First-principles data

With r²SCAN, we obtain for Ge3Th4(3 2 1) (I-43d, cubic) a surface energy of 1.34 J m-2. With r²SCAN, we obtain for N2ThTi(0 0 1) (Pnma, orthorhombic) a surface energy of 2.03 J m-2. With r²SCAN, we obtain for CuGeTi(2 1 0) (Pnma, orthorhombic) a surface energy of 1.47 J m-2. Calculations on the (010) surface of NaScSiO4 (Pnma) with r²SCAN (remark: may be polar) yield a surface energy of 1.30 J m-2. Calculations on Mg2Zn(0 1 1) (Ibam, orthorhombic) with r²SCAN yield a surface energy of 0.86 J m-2. Calculations on AlGeW6(0 0 1) (Pmma, orthorhombic) with r²SCAN yield a surface energy of 1.63 J m-2. With r2SCAN+rVV10, we obtain for Hg2Te4Ti(1 1 4) (I-4, tetragonal) (remark: perhaps lowered by a distortion) a surface energy of 0.33 J m-2. With r2SCAN+rVV10, we obtain for F4Pd(0 1 0) (Fdd2, orthorhombic) a surface energy of 0.51 J m-2. Calculations on the (21-30) surface of Zr3N2F6 (P-62m) with r²SCAN yield a surface energy of 0.94 J m-2. With GGA-PBEsol, we obtain for C2Re3V(20-21) (P63/mmc, hexagonal) a surface energy of 3.43 J m-2. Calculations on BHf5Si3(21-30) (P63/mcm, hexagonal) with r²SCAN yield a surface energy of 2.15 J m-2. Calculations on AuHg2(11-22) (P63/mmc, hexagonal) with r2SCAN+rVV10 (remark: perhaps lowered by a distortion) yield a surface energy of 0.47 J m-2. With r²SCAN, we obtain for the (100) surface of AgFe2F7 (P-1) a surface energy of 0.42 J m-2. With r2SCAN+rVV10, we obtain for AlHf4In2N2(0001) (P63/mmc, hexagonal) a surface energy of 0.67 J m-2. With GGA-PBEsol, we obtain for the (21-30) surface of CaRh2Zn3 (P6/mmm) a surface energy of 1.41 J m-2. With r²SCAN, we obtain for the (011) surface of LuSc22MoSe24S24 (P1) a surface energy of 0.24 J m-2. Calculations on the (100) surface of CaBi2O4 (P42/mbc) with r²SCAN yield a surface energy of 0.55 J m-2. With r²SCAN, we obtain for Li6O13Si3Zn4(11-20) (P63, hexagonal) a surface energy of 0.91 J m-2. With r²SCAN, we obtain for ordered W0.5Mo0.5O3(10-10) (P3, trigonal) a surface energy of 0.54 J m-2. Calculations on Bi13O24Tm3(0 1 -1) (P1, triclinic) with r²SCAN yield a surface energy of 0.38 J m-2. With r²SCAN, we obtain for Lu2O7Sc3(1 0 1) (C2/m, monoclinic) a surface energy of 1.37 J m-2. With r²SCAN, we obtain for Hf7N10Sc(0 0 1) (Pm, monoclinic) a surface energy of 1.61 J m-2. With r²SCAN, we obtain for Li4N19Sc7Zr10(0001) (P3m1, trigonal) a surface energy of 0.55 J m-2. With r²SCAN, we obtain for the (0 0 1) facet of rorisite (CaClF) (P4/nmm, tetragonal) a surface energy of 0.15 J m-2. With r²SCAN, we obtain for CeHf2O6(2 1 1) (Pbcn, orthorhombic) (remark: perhaps lowered by a distortion) a surface energy of 1.28 J m-2. With r2SCAN+rVV10, we obtain for the (10-10) surface of AcCl3 (P63/m) a surface energy of 0.30 J m-2. Calculations on CuNdO3(0 1 0) (Pbcm, orthorhombic) with r²SCAN yield a surface energy of 1.19 J m-2. Calculations on Ge2Mo3Si4(1 0 1) (Immm, orthorhombic) with r²SCAN yield a surface energy of 2.09 J m-2. With r²SCAN, we obtain for InMg11S4Se8(1 0 0) (P1, triclinic) a surface energy of 0.52 J m-2. Calculations on the (010) surface of BaCeO3 (Pnma) with r²SCAN yield a surface energy of 0.91 J m-2. Calculations on HfLa2NiO6(1 1 -1) (P21/c, monoclinic) with r2SCAN+U yield a surface energy of 1.38 J m-2. Calculations on Pd3Y7(0001) (P63mc, hexagonal) with r²SCAN yield a surface energy of 1.14 J m-2.